First-principles data

Task: estimate the HSEsol result for the (11-20) surface of hexagonal Ru2IrCo (space group P-6m2) (4.0 Å thin film).
Answer: density of states within about 0.2 eV of the Fermi level 0.426 states/eV per atom, spin polarisation near the Fermi level 7.68 % and largest spin moment on one atom 2.240 μB

Q: What does HSE06 give for the (311) surface of cubic CaTl3 (space group Pm-3m) (4.3 Å thin film)?
A: The density of states within about 0.2 eV of the Fermi level is 0.639 states/eV per atom.

Task: estimate the PBEsol result for monoclinic KTlI2 (space group C2/m) (remark: doubtful: it relaxed to a cell whose proportions differ from the given one's by over 8%).
Answer: electron effective mass 0.39 electron masses

Q: What does AM05 give for tetragonal ScAg4 (space group I4/m)?
A: The calculated band gap is 0.00 eV.

Task: estimate the r2SCAN result for Ba2NiB2O6 (space group C2/m).
Answer: largest spin moment on one atom 1.728 μB

Task: estimate the HSE06 result for Pb substituting for Bi in Ti6ZnBi (space group P-6m2) (1 in 6).
Answer: density of states within about 0.4 eV of the Fermi level 0.663 states/eV per atom

Q: What does r2SCAN give for a neutral Mo vacancy (site 3 of 4) in triclinic TaW5Mo3 (space group P-1) (36-atom host supercell)?
A: The density of states within about 0.4 eV of the Fermi level is 0.487 states/eV per atom.

Task: estimate the PBEsol result for the (100) surface of tetragonal LaRh2SbAs (space group P4/nmm) (8.8 Å thin film).
Answer: density of states within about 0.2 eV of the Fermi level 0.622 states/eV per atom

Task: estimate the r2SCAN+D3(BJ) result for a neutral Ag vacancy in tetragonal CaAg2SnS4 (space group I-42m) (32-atom host supercell).
Answer: calculated widest gap near the Fermi level 1.514 eV and calculated gap between filled and empty levels 0.000 eV

Q: What does r2SCAN give for the (010) surface of monoclinic Rb5H3Cl2 (space group C2/m) (4.3 Å thin film) (remark: doubtful: the cells may differ in a second way, such as a distortion that only some of them made, so their differences needn't come from the stated change)?
A: The calculated smallest direct gap is 3.452 eV.

Task: estimate the MACE-MPA-0 (machine-learned potential) result for the (010) surface of monoclinic HfZrO4 (space group Pc) (15.1 Å thin film).
Answer: surface energy 1.50 J/m²

Q: What does PET-OMat-S (machine-learned potential) give for the (100) surface of tetragonal AgCuIn2Te4 (space group I-42m) (9.5 Å thin film)?
A: The surface energy is 0.57 J/m².